Simulation summary

Within r2SCAN meta-GGA, the Ba4BiI5(100) surface (Immm) (10.3 Å film) is found to have a VBM depth below vacuum of 3.3 eV. A neutral sulfur-on-tellurium antisite defect (site 2 of 3) in S5Sn4Te3 (Pm) (24-atom cell) was studied in SG4, where its electronic density of states near the Fermi level (within about 0.4 eV) equals 0.152 states/eV per atom. Within r2SCAN+D3(BJ)-ATM, a sheet of AlAsSiS (remark: doubtful) is found to have a VBM depth below vacuum of 6.0 eV. The (001) surface of MnSe2O5 (C2/c) (12.7 Å film) was studied in DFT (PBEsol), where its surface formation energy equals 0.2 J/m². Within TPSSh, CaF8LiU (I-4) is found to have a calculated maximum bandgap in the neighbourhood of the Fermi energy of 2.385 eV, a calculated HOMO-LUMO gap of 2.146 eV and a maximum local spin moment of 1.003 Bohr magnetons. Within TM, a thin film exposing the (001) face of CrRh2 (about 11 Å thick, with W for the outermost Cr) is found to have an electronic density of states near the Fermi level (within about 0.2 eV) of 0.901 states/eV per atom. A neutral hafnium monovacancy (next to 4 C and 2 N) in C4Hf5N (C2/m) (30-atom cell) was studied in DFT (PBEsol), where its electronic density of states near the Fermi level (within about 0.4 eV) equals 0.232 states/eV per atom. Substitutional tellurium on the sulfur site in AsCu3S4 (P-43m) (1 in 16) was studied in r2SCAN-L (remark: doubtful: it includes the strain energy of another functional's geometry), where its substitutional energy equals 0.7 eV. Within r2SCAN meta-GGA, an ultrathin sheet of Se8V3W is found to have an electronic density of states near the Fermi level (within about 0.4 eV) of 0.313 states/eV per atom, a DOS spin polarization near EF of 11.99 % and a maximum local spin moment of 1.103 Bohr magnetons. The (100) surface of inverse trirutile Cr2WO6 (P42/mnm) (4.6 Å film) was studied in DFT (PBEsol) (remark: not the ground state), where its electronic density of states near the Fermi level (within about 0.2 eV) equals 0.374 states/eV per atom, its DOS spin polarization near EF equals 97.18 % and its maximum local spin moment equals 2.292 Bohr magnetons. Within HSE06+D3(BJ), an ultrathin sheet of Mo2S2SeTe (Pm) (2 layers) is found to have a calculated lowest direct bandgap of 1.218 eV. Cd3Zn2S3Se2 (Imm2) was studied in PET-MAD-S 1.6 (machine-learned potential), where its formation energy equals -0.8 eV atom⁻¹.